Simulation summary

Task: estimate the PBE result for Ni5Ca (P6/mmm).
Answer: D(E) averaged from about 0.2 eV below to about 0.2 eV above E_F 1.182 states/eV per atom, spin polarization P close to the Fermi level -41.26 % and largest local spin magnetic moment μ_spin 0.477 μ_B

Q: What does r²SCAN give for PdIrSi2 (Pmn2_1)?
A: The D(E) averaged from about 0.2 eV below to about 0.2 eV above E_F is 0.167 states/eV per atom.